Within PBEsol on HSE06 geometries, silver at the gallium position in β-Ga2O3 (C2/m) (charge 0, spin 1, on the Ga site with 6 O at a mean 2.00 Å, about Cs symmetry) is found to have an integrated spin density summed over all Ag sites of 0.77 electrons, an integrated spin density summed over all Ga sites of 0.02 electrons and an integrated spin density summed over all O sites of 1.20 electrons.